Simulation summary

Task: estimate the RPBE result for the (310) surface of Ni2Ru (C2/m) (slab: large).
Answer: DFT (RPBE) adsorption energy for F* -0.006 eV

Q: What does r²SCAN+rVV10 give for Th4PdAg (I422, no. 97)?
A: The net magnetic moment μ is 0.00 Bohr magnetons per atom.

Task: estimate the r2SCAN result for benitoite-type KMgP3O9.
Answer: ΔEf -2.55 eV atom⁻¹

Q: What does HSE06 give for AgZn2InS4 (I-4)?
A: The calculated Eg is 2.10 eV.
In experiments on Ag0.5In0.5ZnS2 (alloy), the optical gap is 1.95 eV (solid solution of ZnS and AgInS2).

Q: What does r²SCANh give for Cd8Ga8AsP7S8 (P1)?
A: The V/N is 22.6 Å³/atom.

Task: estimate the r2SCAN result for Ge3O5(O2) (P1, no. 1) (spin polarisation off).
Answer: mass density 3.94 g cm⁻³ and atomisation energy per atom 4.58 eV atom⁻¹

Task: estimate the r2SCAN result for K2Mn2C12O12·2H2O (P21/c, no. 14).
Answer: bulk modulus B 45 GPa

Q: What does r²SCAN, averaged at 300 K, over all directions give for Ba3GeO5 (I4/mcm, no. 140)?
A: The average hole effective mass is 1.40 m0.

Q: What does r2SCAN give for Lu8PdGe3O20 (P1, no. 1)?
A: The net magnetic moment μ is 0.00 Bohr magnetons per atom.

Task: estimate the r2SCAN result for Ho2Pd2Pb (Cmmm, no. 65).
Answer: bulk modulus B 84 GPa

Task: estimate the r²SCAN+rVV10 result for Cd3Bi4Sb2 (P-1, no. 2).
Answer: net magnetic moment μ 0.00 Bohr magnetons per atom

Task: estimate the r2SCAN result for a H interstitial defect (H_{i}) in ordered Ge0.1875Si0.8125 (P1, no. 1) (remark: may include the filling of a band).
Answer: binding energy Eb of one inserted H atom -1.68 eV

Task: estimate the a learned potential, on slabs that it relaxed and DFT didn't result for BiInO2 (P63/mmc, no. 194).
Answer: weighted surface energy ⟨γ⟩ from the Wulff construction (slabs optimised with an ML potential, not with DFT) 0.95 J m-2, fractional contribution of the dominant facet family to the Wulff surface area, using MLFF-relaxed rather than DFT-relaxed slabs 46 %, Wulff shape flatness (MLIP-relaxed slabs, no DFT relaxation) 1, Wulff shape elongation (MLIP-relaxed slabs, no DFT relaxation) 1.11 and sphericity Ψ of the Wulff construction from slabs optimized with a machine-learned interatomic potential and not with DFT 0.95

Q: What does r²SCAN+rVV10 give for Ag16CuZn7Sn8Te8S24 (Cm, no. 8)?
A: The ΔEf is -0.37 eV atom⁻¹.

Task: estimate the r²SCAN+rVV10 result for Ba4SbAsO (I4mm, no. 107).
Answer: modulus of rigidity 21 GPa and elastic modulus 52 GPa

Q: What does r2SCAN give for MgBeTe2 (I-42d, no. 122)?
A: The net magnetic moment μ is 0.00 Bohr magnetons per atom.

Q: What does r2SCAN give for a (110)-oriented ZnSe surface?
A: The surface energy per unit area is 0.43 J m-2.
Experimentally, it has a surface energy of 0.6 J/m² ((110) face, fracture energy, fracture experiments).

Task: estimate the G0W0 from r²SCAN (with r²SCAN's spin-orbit coupling added) result for chalcopyrite In0.5Ga0.5P (I-42d, no. 122).
Answer: calculated minimum direct band gap (G0W0+SOC) 1.99 eV and calculated energy of the minimum direct gap above Eg in G₀W₀ with SO coupling 0.00 eV

Q: What does r2SCAN give for orthorhombic Cu2GeSe3?
A: The net magnetic moment μ is 0.00 Bohr magnetons per atom.

Task: estimate the r²SCAN+rVV10 result for Sr4PI5 (C2/m, no. 12).
Answer: V/N 40.3 Å³/atom

Task: estimate the r2SCAN result for a (001)-oriented PtCd surface (P4/mmm, no. 123).
Answer: E_vac − EF 4.05 eV

Q: What does r2SCAN give for TiNi (P4/mmm, no. 123) (spin polarisation off)?
A: The mass density is 6.62 g cm⁻³, the atomisation energy per atom is 5.01 eV atom⁻¹ and the total DOS at the Fermi energy is 1.064 per eV per atom.
When TiNi (phase not stated) is measured, the density is 6.5 g/cm³ (shape-memory alloy).

Task: estimate the r2SCAN result for a (101)-oriented LiBa4CuO4(CO3)2 surface (I-42m, no. 121).
Answer: surface energy per unit area 0.63 J m-2

Q: What does r2SCAN give for a (102)-oriented Fe2CoPt4Cu surface (P4mm, no. 99)?
A: The surface energy per unit area is 2.05 J m-2.